First-principles data

PET-OMAD-S (machine-learned potential) run on Hf3ZrCN3 (Pmmm) (remark: without LO-TO splitting) finished: top optical phonon = 614 cm-1
SCAN+rVV10 run on cesium telluride (Pnma) finished: volume = 51.4 Å³/atom
HSE06 run on InAl3O6 (R-3) finished: calculated band gap = 5.60 eV
r²SCAN run on RuPb2 (I4/mcm), at 3 GPa finished: density of states within about 0.2 eV of the Fermi level = 0.774 states/eV per atom
PBEsol run on YHfGe (P4/nmm) finished: density of states within about 0.2 eV of the Fermi level = 0.814 states/eV per atom, shear modulus (Hill average) = 47.59 GPa, Young's modulus (Hill average) = 121.8 GPa, elastic constant C11 = 137.8 GPa, elastic constant C12 = 82.84 GPa, elastic constant C13 = 51.61 GPa
AM05+SOC run on Zr3Te (P4/mmm) (remark: doubtful) finished: mean Fermi velocity = 2.830 10⁵ m/s
vdW-DF-cx run on RuSi (C2/m) finished: density of states within about 0.2 eV of the Fermi level = 0.977 states/eV per atom, mean Fermi velocity = 2.940 10⁵ m/s
BEEF-vdW run on SrMgAg2 (R-3m) finished: volume = 27.2 Å³/atom
RPA@PBEsol run on Fe2CoGe (P4/mmm) (remark: doubtful: it includes the strain energy of another functional's geometry) finished: energy of formation = -0.09 eV/atom
PBEsol run on HfNbW2C4 (Cmmm) finished: density of states within about 0.2 eV of the Fermi level = 0.341 states/eV per atom, shear modulus (Hill average) = 213.3 GPa, Young's modulus (Hill average) = 528.5 GPa, Poisson's ratio (Hill average) = 0.239, longitudinal speed of sound in a polycrystal = 6.864 km/s, transverse speed of sound in a polycrystal = 4.022 km/s
LDA run on TaNbGe (Fmmm), uniaxially strained by +2% along [001] finished: volume = 16.3 Å³/atom
PBEsol run on HfNbRuZn (I4/mmm) finished: density of states within about 0.4 eV of the Fermi level = 0.782 states/eV per atom, shear modulus (Hill average) = 49.72 GPa, Young's modulus (Hill average) = 136.0 GPa, highest zone-centre vibration of the computed cell = 216.8 cm⁻¹, energy of mixing from Hf2RuZn and Nb2RuZn in the P4/mmm structure = 49.18 meV/atom, Poisson's ratio (Hill average) = 0.368
r²SCAN run on PtAu2Zn3 (P4/mmm) (remark: without LO-TO splitting) finished: top optical phonon = 189 cm-1
DSH run on Ba4As2HBr (R-3m), (0001) plane strained biaxially by -1.5% finished: calculated smallest direct gap = 2.533 eV
PBEsol run on CoMnO3 (R3), using the CoNbO3 cell parameters finished: lowest optical phonon at the zone centre (negative if imaginary) = 114.4 cm⁻¹
r²SCAN run on CsVAs2 (Fd-3m) finished: energy of formation = -0.42 eV/atom